| crystal | case | theory | remark | stable charge from the valence band maximum to the conduction band minimum of Si0.5Ge0.5 [e] |
|---|---|---|---|---|
| regular Si-Si bond with added 2 F near the interface of SiO2 on relaxed Si0.5Ge0.5(001) | 0.7 Å into the Si0.5Ge0.5 from interface 2 | TASK | one site in one model; shallow levels aren't counted | 0.00 |